- CaY3Te4 (space group Pm-3m): r2SCAN+rVV10 compression modulus 62 GPa
- CdPb2O (space group I4/mmm, #139): r2SCAN+rVV10 compression modulus 67 GPa
- Zr3Al (space group Pm-3n, #223): r2SCAN compression modulus 102 GPa
- Sr2PaP3 (space group C2/m, #12): r2SCAN+rVV10 compression modulus 68 GPa
- (H3O)Mn7FeO16 (space group P1): r2SCAN+U compression modulus 143 GPa
- TaNb2O6 (space group P4_2/mnm, #136): r2SCAN compression modulus 243 GPa
- TiVO3 (space group R3c, #161): r2SCAN compression modulus 213 GPa
- LaNiN (space group P4_2/mmc, #131): r2SCAN compression modulus 132 GPa
- LuHfPO2 (space group P3m1, #156): r2SCAN+rVV10 compression modulus 166 GPa
- SmNiB4 (space group Cmmm, #65): r2SCAN compression modulus 196 GPa
- MgMoO4 (space group P-1, #2): r2SCAN compression modulus 15 GPa
- CsK2Fe8Te8 (space group Immm, #71): r2SCAN compression modulus 22 GPa
- As4S3 (space group P2_1/m, #11): r2SCAN+rVV10 compression modulus 11 GPa [measured: As4S3 (dimorphite, Pnma): bulk modulus = 17 GPa (isothermal, static compression)]
- Tl2PdAs4Se6S2 (space group P-1, #2): r2SCAN+rVV10 compression modulus 24 GPa
- Cs2KNi3O6 (space group P6/mmm): r2SCAN+U compression modulus 37 GPa
- Y2NH2 (space group P-3m1, #164): r2SCAN+D4 compression modulus 121 GPa
- Li2LuYFe2H12 (space group P-4m2, #115): r2SCAN compression modulus 79 GPa
- Cu3Ag (space group P4/nmm, #129): r2SCAN compression modulus 140 GPa
- TaGeAs (space group Pnma): r2SCAN compression modulus 153 GPa
- Pb2MoO4 (space group P2_1/c, #14): r2SCAN+U compression modulus 51 GPa
- TaBeB (space group P63/mmc): r2SCAN compression modulus 254 GPa
- K5Fe8Te10 (space group I4/m, #87): r2SCAN compression modulus 27 GPa
- Sc2GaAl5 (space group I4/mmm, #139): r2SCAN compression modulus 94 GPa
- MgCu3Zn2 (space group P4/mmm, #123): r2SCAN compression modulus 106 GPa
- RbKAs (space group R-3m, #166): r2SCAN compression modulus 17 GPa
- TiRe2Al (space group Fm-3m, #225): PBEsol compression modulus 239 GPa
- TiTa10Nb3C7 (space group P3, #143): r2SCAN compression modulus 257 GPa
- CsSrI3 (space group Cmcm): r2SCAN compression modulus 13 GPa
- Os8Al4Ge3Si6 (space group Cc, #9): PBEsol compression modulus 219 GPa
- ZnBeTe2 (space group Pca2_1, #29): r2SCAN compression modulus 54 GPa
- GaAlO3 (space group R32, #155): r2SCAN compression modulus 246 GPa
- Ca3LaBiTe3 (space group P4/mmm): r2SCAN compression modulus 43 GPa